Calculated properties

r2SCAN gives Mn segregated at the fcc Cu Σ5 (310)[001] symmetric tilt GB (on Cu sites, solute coverage 4.95 atoms/nm²) a shortest Mn-Cu distance of 2.62 Å, a Bader charge of the Mn solute of 0.83 e, an expansion normal to the boundary, relative to the clean one of 0.11 Å and a magnetic moment of the Mn solute of 4.13 μB.